Simulation summary

According to ωB97M-V/SMD//B3LYP-D4, the first intermediate in the aqueous cleavage of the Ga-O bond of [Ga(OH)3-OSi(OH)3]⁻ (a cluster model of a silicate of Ga) by HF2⁻ (3 further explicit waters, etchant at 1 mol/L, a path on which the metal first binds the new group; at this point: with the bond whole and a new group other than water on the metal) (remark: continuum solvation is poor at so high a charge) has a Ga(central)–O(leaving) Wiberg index of 0.61, a charge of the central Ga in Knizia's intrinsic atomic orbital scheme of 1.36 e, a q$_{IAO}$(leaving O) of -1.03 e and a Wiberg bond order (WBO) of the new gallium–fluorine bond of 0.52.
At the ωB97M-V/SMD//B3LYP-D4 level, the second transition state in the aqueous cleavage of the Ga-O bond of Ga(OH)2(H2O)-OSn(OH)3 (a cluster model of an oxide of In, Ga, Zn or Sn, such as IGZO or ITO) by HF2⁻ (3 further explicit waters, etchant at 1 mol/L, a path on which the metal first binds the new group; at this point: Ga-O breaks) shows a Ga(central)–O(leaving) Wiberg index of 0.12, a charge of the central Ga in Knizia's intrinsic atomic orbital scheme of 1.37 e and a q$_{IAO}$(leaving O) of -0.90 e.
According to ωB97M-V/SMD//B3LYP-D4, the first intermediate in the aqueous cleavage of the Ga-O bond of Ga(OH)2(H2O)-OSn(OH)3 (a cluster model of an oxide of In, Ga, Zn or Sn, such as IGZO or ITO) by oxalic acid (3 further explicit waters, etchant at 1 mol/L, a path on which the metal first binds the new group; at this point: with the bond whole and a new group other than water on the metal) has a Ga(central)–O(leaving) Wiberg index of 0.49, a charge of the central Ga in Knizia's intrinsic atomic orbital scheme of 1.37 e and a q$_{IAO}$(leaving O) of -0.82 e.
At the ωB97M-V/SMD//B3LYP-D4 level, the aqueous species Ga(OH)$_2$(H$_2$O)–OZn(OH)(H$_2$O)$_2$ (before any attack on the bond shown by the dash, its lowest tautomer has a proton moved) shows a Ga(central)–O(leaving) Wiberg index of 0.54, a charge of the central Ga in Knizia's intrinsic atomic orbital scheme of 1.37 e, a q$_{IAO}$(leaving O) of -0.97 e, an E(HOMO) of -10.347 eV and an E(LUMO) (may correspond to a diffuse state) of 0.293 eV.
According to ωB97M-V/SMD//B3LYP-D4, the first transition state in the aqueous cleavage of the Ga-O bond of Ga(OH)2(H2O)-OIn(OH)2(H2O) (a cluster model of an oxide of In, Ga, Zn or Sn, such as IGZO or ITO) by H3PO4 (3 further explicit waters, etchant at 1 mol/L, a path on which the metal first binds the new group; at this point: Ga-O forms and H transfer) has a Ga(central)–O(leaving) Wiberg index of 0.47, a charge of the central Ga in Knizia's intrinsic atomic orbital scheme of 1.33 e, a q$_{IAO}$(leaving O) of -0.85 e and a WBI of the forming Ga–O bond of 0.32.
At the ωB97M-V/SMD//B3LYP-D4 level, TS2 for Ga–O bond cleavage in Ga(OH)$_2$(H$_2$O)-OGa(OH)$_2$(H$_2$O) (Ga$_2$O$_3$ cluster model) by aqueous H$_2$PO$_4$⁻ (3 further explicit waters, etchant at 1 mol/L, a path on which the metal first binds the new group; at this point: Ga-O breaks) shows a Ga(central)–O(leaving) Wiberg index of 0.07, a charge of the central Ga in Knizia's intrinsic atomic orbital scheme of 1.35 e and a q$_{IAO}$(leaving O) of -0.91 e.
According to ωB97M-V/SMD//B3LYP-D4, the intermediate in the aqueous cleavage of the Ga-O bond of Ga(OH)2(H2O)-OSn(OH)3 (a cluster model of an oxide of In, Ga, Zn or Sn, such as IGZO or ITO) by HF2⁻ (3 further explicit waters, etchant at 1 mol/L, a path on which the metal first binds the new group; at this point: with the bond whole and a new group other than water on the metal) has a Ga(central)–O(leaving) Wiberg index of 0.46, a charge of the central Ga in Knizia's intrinsic atomic orbital scheme of 1.35 e, a q$_{IAO}$(leaving O) of -0.83 e and a Wiberg bond order (WBO) of the new gallium–fluorine bond of 0.44.
According to ωB97M-V/SMD//B3LYP-D4, the first transition state in the aqueous cleavage of the Ga-O bond of [Ga(OH)3-OSi(OH)3]⁻ (a cluster model of a silicate of Ga) by HF2⁻ (3 further explicit waters, etchant at 1 mol/L, a path on which the metal first binds the new group; at this point: Ga-F forms and H transfer) (remark: continuum solvation is poor at so high a charge) has a Ga(central)–O(leaving) Wiberg index of 0.61, a charge of the central Ga in Knizia's intrinsic atomic orbital scheme of 1.33 e, a q$_{IAO}$(leaving O) of -1.04 e and a WBI of the forming Ga–F bond of 0.08.
According to ωB97M-V/SMD//B3LYP-D4, the second transition state in the aqueous cleavage of the Ga-O bond of Ga(OH)2(H2O)-OGa(OH)2(H2O) (a cluster model of Ga2O3) by HF2⁻ with NH4⁺ (3 further explicit waters, etchant at 1 mol/L, its parts already together, a path on which the metal first binds the new group; at this point: Ga-F forms) has a Ga(central)–O(leaving) Wiberg index of 0.53, a charge of the central Ga in Knizia's intrinsic atomic orbital scheme of 1.41 e, a q$_{IAO}$(leaving O) of -0.83 e and a WBI of the forming Ga–F bond of 0.11.